Calculations on the band of the Si-O stretch of OH bonded to Hf and Si (one mode per cell) at the reacting site after the step O-HfCl3* + H → O-HfCl2* + HCl (earlier: HfCl4 binds at O-H and loses Cl as HCl) on α-cristobalite SiO2(101) with 4.9 single silanols per nm² (1.6 nm² cell) with PBEsol (remark: such values missed their lab check in r2SCAN+rVV10; the product may have lower forms; less sure, as it couples to atoms that were held) yield a harmonic vibrational wavenumber ν̃ of 786 cm^-1.